amorphous Ti₃₈B₂₅N₃₇ with one added In atom, seeded in the largest open-volume sites and relaxed, site-averaged; DFT-r2SCAN (remark: this method missed its lab check; a learned potential made the glass; single hops understate the barrier to diffusion); smallest single-jump activation barrier 1.94 eV; solution energy at the transition state of the lowest-barrier hop (bulk In reference) 4.01 eV
amorphous ternary oxide containing gallium and zinc in a mole ratio of 1 to 1, Zn atom (bonded to 3 O; to 4 O without the defect; 2.33 Å from the defect) at an O vacancy holding one H (charge -1; as H on metal; the missing O was bonded to 1 Ga and 2 Zn; nearest metals Ga at 1.7 Å, Zn at 2.0 Å, Zn at 2.3 Å, Zn at 2.8 Å and Ga at 3.6 Å); DFT-r2SCAN (remark: such values missed their lab check; a learned potential made the glass; it may ionize in a larger cell; metals trap two of the electrons); ⁶⁷Zn quadrupolar coupling constant C_Q 45.0 MHz; EFG asymmetry parameter η 0.85
Al(CH₃)₃* decomposition into Al(CH₃)₂* and CH₃* on the Ru(101̄5) surface carrying 1.8 acac groups per nm², 1.69 nm² cell, acac: acetylacetonate; rev-vdW-DF2 (remark: this method missed its lab check on clean surfaces' barriers); barrier height from the adsorbed reactant to the transition state 0.03 eV; Ea,app (from the gas-phase reactant) -2.66 eV
amorphous 2:1:2 indium-gallium-zinc oxide, O atom (bonded to 3 In and 1 Ga; 2.72 Å from the defect) at an O vacancy holding two H (charge 0; as two H on metals; the missing O was bonded to 1 In, 1 Ga and 1 Zn; nearest metals Ga at 1.7 Å, Zn at 2.1 Å, In at 2.2 Å, Zn at 3.4 Å and Ga at 3.5 Å); LAK on r²SCAN geometries (remark: such values missed their lab check; a learned potential made the glass); C_Q (e²qQ/h) of ¹⁷O 2.51 MHz
SiMe3(NMe2) adsorbed on GaN(10-10), with one F on each top Ga and one H on each top N, non-dissociative adsorption, θ = 1.01 nm⁻²; RPBE-D3//r²SCAN+rVV10 (remark: not checked against measurements); adsorption energy E_ads (negative = exothermic) -0.66 eV
rearranged form of bare β-Si3N4(0001), one impact of a neutral 35 eV Ar atom, incident along the normal, aimed at a point 0.1 Å from the highest atom, which is N, on a line that passes 0.10 Å from N at the top and 1.47 Å from Si 0.6 Å below the top, slab at 0 K; r²SCAN molecular dynamics (remark: one trajectory, not a mean); closest-approach distance r_min of the projectile to any nitrogen atom 1.45 angstrom; closest-approach distance r_min of the projectile to any silicon atom 2.02 angstrom; maximum recoil energy of any Si target atom 2.54 eV; maximum recoil energy of any N target atom 10.93 eV
reaction cyclo[CH₂CH₂CH₂CHCH]* → cyclo[CH₂CH₂CHCHCH]* + H* on Si-terminated HfSi(210) (axes b < c < a); rev-vdW-DF2; d(C–H) at the transition state for the bond being cleaved 1.69 angstrom; imaginary frequency of the transition state (magnitude, rigid slab) 810 cm^-1; net QTAIM charge on the adsorbate in the transition state -0.91 e; change in forward activation energy on including zero-point energy -0.18 eV
tungsten carbide WC [P6̄m2], vanadium interstitial; RPBE on r²SCAN geometries (remark: not checked against measurements); heat of solution of V from bulk vanadium 8.22 eV
H on PtSi(011) (b < a < c), Si-terminated and precovered with 6.3 I adatoms/nm², slab cell with a surface area of 1.58 nm²; rev-vdW-DF2 (remark: the surface itself rearranges); net Bader charge of the adsorbate -0.02 e; change in surface work function after adsorption -0.01 eV; wavenumber of the stiffest harmonic adsorbate mode 2011 cm^-1
InGaZnO₄ in the amorphous phase, Zn atom (bonded to 4 O; 3.90 Å from the defect) at interstitial H (charge +1; as a hydroxyl; nearest metals Zn at 2.6 Å, In at 2.6 Å, Ga at 2.6 Å, In at 2.7 Å and Zn at 2.8 Å); LAK on r²SCAN geometries (remark: such values missed their lab check; a learned potential made the glass; includes a lasting rearrangement of the glass; the sign means little, as η is near 1); ⁶⁷Zn quadrupolar coupling constant C_Q 25.6 MHz
V_O near the interface of orthorhombic Hf₀.₅Zr₀.₅O₂ with its (100) face on amorphous Al₂O₃, 1.3 Å into the amorphous Al2O3 from interface 1, total charge 0, reaction: the O vacancy + H2 → 2 H on its cations; DFT-r2SCAN (remark: one path at one site in one model; the H2 is bound to the site; the reactants have a lower arrangement; not checked against measurements); forward activation energy 0.10 eV; reaction energy -2.08 eV
amorphous 1:3:6 indium-gallium-zinc oxide, O atom (neighbours Ga at 1.82 Å (which has 4 O), Zn at 1.98 Å (4 O), In at 2.06 Å (4 O)), defect-free, melt-quenched sample 7; LAK ΔSCF on r²SCAN geometries (remark: not checked against measurements; a learned potential made the glass); ΔEB(O 1s) with respect to the pristine-film O average 0.25 eV